- V₂NbSi₂ (No. 127): r²SCAN+SOC energy of formation -0.53 eV/atom
- LaYO2 (R-3m): TM energy of formation -2.92 eV/atom
- chalcopyrite In₀.₅Ga₀.₅P: OFR2 energy of formation -0.38 eV/atom
- K2CaI2Br2 (Cm): DFT (PBEsol) energy of formation -1.85 eV/atom
- NbZr₂CN₂ (No. 44): DFT (r2SCAN) energy of formation -1.47 eV/atom
- Cd₃Zr (No. 123): rSCAN energy of formation -0.11 eV/atom
- Ta₄Nb₂Mo₅W (No. 139): PET-OMat-S (machine-learned potential) energy of formation -0.14 eV/atom
- ordered Ga₀.₂Al₀.₈N (No. 44): DFT (PBEsol) energy of formation -1.28 eV/atom
- Cs₂Rb₂CdP₂ (No. 166): optB88-vdW energy of formation -0.52 eV/atom
- Sc2GaN3 (Immm): DFT (r2SCAN) energy of formation -1.49 eV/atom
- LiCu₃TiTe₄ (No. 215): r²SCAN+SOC energy of formation -0.54 eV/atom
- Ti₄CuAgAl₆ (No. 12): SCAN (remark: doubtful: it includes the strain energy of another functional's geometry) energy of formation -0.41 eV/atom
- Zn2GeO4 (Pbam): DFT (PBEsol) energy of formation -1.55 eV/atom
- SrCa₂Ga₄ (No. 71): DFT (PBEsol) energy of formation -0.49 eV/atom
- Sc₂CuAl₃ (No. 187): MACE-MPA-0 (machine-learned potential) energy of formation -0.43 eV/atom
- InScAlN₃ (No. 12): DFT (PBEsol) energy of formation -0.96 eV/atom